Calculated properties

| compound | space group | system | theory | remark | result |
|---|---|---|---|---|---|
| A15 AlNb3 | #223 | gold-on-aluminum substitution, on 1 of 8 sublattice sites | PET-OMat-S (machine-learned potential) | - | substitution energy 0.16 eV |
| FePd3 intermetallic | #194 | cobalt-on-iron substitution, on 1 of 6 sublattice sites | DFT-PBEsol | - | density of states within about 0.4 eV of the Fermi level 0.959 states/eV per atom; spin polarisation near the Fermi level -46.66 %; net spin moment of the cell 23.84 μB; largest spin moment on one atom 3.291 μB |
| cubic double perovskite AlO6Sr2Ta | - | indium-on-strontium substitution, on 1 of 8 sublattice sites | DFT (r2SCAN) | - | substitution energy 6.10 eV |
| Co3Cu4 intermetallic | #44 | - | PET-OMat-S (machine-learned potential) | without LO-TO splitting | top optical phonon 267 cm-1 |
| iridium gallium germanide IrGaGe2 | #63 | (110) surface plane, film 10.7 angstroms in thickness | DFT-PBEsol | - | work function 4.51 eV |
| MgPd2Au5 intermetallic | #55 | - | HISS | - | density of states within about 0.4 eV of the Fermi level 0.206 states/eV per atom |
| nickel tin arsenide Ni2SnAs | #59 | - | MACE-MPA-0 (machine-learned potential) | - | energy of formation -0.31 eV/atom |
| CuAlTe2 | I-42d | Cr substituting for Al, 1 in 8 | DFT (r2SCAN) | doubtful | substitution energy 1.21 eV |
| SnCd2HgS4 | I-4 | - | PET-OMAD-S (machine-learned potential) | - | highest zone-centre vibration of the computed cell 277.8 cm⁻¹ |
| Nb14MoRh | P4/mmm | - | DFT-PBEsol | - | density of states within about 0.4 eV of the Fermi level 1.020 states/eV per atom |
| rhenium telluride ReTe2 | - | sheet | DFT-PBEsol | - | electron affinity 3.73 eV |
| RuCo2Ni3Al6 | Pmm2 | neutral Ni vacancy (next to 8 Al, 2 Co, 3 Ni and 1 Ru), 24-atom cell | vdW-DF2 | - | density of states within about 0.4 eV of the Fermi level 0.448 states/eV per atom |
| tantalum phosphide TaP | #109 | neutral nitrogen interstitial, in the phosphorus-rich limit, using a cell of 36 atoms | r2SCAN+D3(BJ)-ATM+SOC | doubtful: it includes the strain energy of another functional's geometry | defect formation energy 1.49 eV |
| calcium iridium germanide Ca3Ir2Ge4 | #12 | - | DFT-PBEsol | - | volume 20.2 Å³/atom |
| ordered Sn0.125Ge0.875Te | #6 | neutral tellurium monovacancy (site 3 of 6), vs. pure elements, 32 atoms/cell | DFT (LDA) | doubtful: it includes the strain energy of another functional's geometry | defect formation energy 2.41 eV |
| iron germanide Fe3Ge2 | #166 | - | MACE-MPA-0 (machine-learned potential) | - | energy of formation -0.10 eV/atom |
| C2Ge3 | #44 | neutral carbon monovacancy (site 2 of 2), in the germanium-rich limit, using a cell of 30 atoms | hybrid DFT (HSE06) | doubtful: it includes the strain energy of another functional's geometry | defect formation energy 3.29 eV |
| SrMg2PtGe | I4mm | - | r2SCAN+SOC | doubtful: it includes the strain energy of another functional's geometry | energy of formation -0.69 eV/atom |
| Ag2InGaTe4 | I-42m | neutral Te vacancy, 32-atom cell | DFT (r2SCAN) | - | mean outward shift of the defect site's first shell of neighbours -0.442 Å; largest shift of a host atom 0.928 Å |
| hafnium vanadium carbide Hf6VC7 | #12 | neutral carbon monovacancy (site 2 of 4), vs. pure elements, 42 atoms/cell | hybrid DFT (HSE06) | doubtful: it includes the strain energy of another functional's geometry | defect formation energy 0.95 eV |
| Sc3RuGa2Al3 | P-62m | - | DFT-PBEsol | - | elastic constant C33 181.8 GPa; elastic constant C44 87.33 GPa; Poisson's ratio (Hill average) 0.235; longitudinal speed of sound in a polycrystal 6.357 km/s; transverse speed of sound in a polycrystal 3.742 km/s; elastic Debye temperature 477.6 K |
| gallium antimonide GaSb | - | tantalum-on-gallium substitution, dopant: Ta, 6.25% | PBE0 | - | net spin moment of the cell 2 μB; largest spin moment on one atom 1.283 μB |
| S4Sb6Te5 | #8 | - | rVV10 | - | energy of formation -0.19 eV/atom |
| CaLa2Si2 | P4/mbm | neutral B interstitial, 30-atom cell, from the pure elements | PET-MAD-S 1.6 (machine-learned potential) | - | defect formation energy 1.08 eV |
| ordered Ge0.1875Si0.8125 | #1 | - | HSEsol | - | computed widest gap near the Fermi level 0.927 eV; computed gap between filled and empty levels 0.927 eV |
| Cl2O4Sr | - | neutral oxygen monovacancy in a sheet, 28 atoms/cell | hybrid DFT (HSE06) | doubtful | electron affinity 1.47 eV |
| copper silicide Cu5Si | #189 | - | DFT-PBEsol | - | energy of formation -0.09 eV/atom |
| V3Cr4W | Im-3m | - | DFT-PBEsol | - | volume 12.4 Å³/atom |
| LaAuO | P4/nmm | (101) surface, 7.0 Å film | MS-PBEl | - | ionization energy 3.83 eV |
| orthorhombic Al6Mn | - | iron-on-manganese substitution, on 1 of 4 sublattice sites | hybrid DFT (HSE06) | - | density of states within about 0.4 eV of the Fermi level 0.208 states/eV per atom |
| BiGaGe2 (110) surface | #122 | film 8.5 angstroms in thickness | DFT (r2SCAN) | - | surface energy 0.68 J/m2 |
| yttrium palladium antimonide Y2Pd6Sb3 | #189 | - | MACE-MPA-0 (machine-learned potential) | without LO-TO splitting | top optical phonon 200 cm-1 |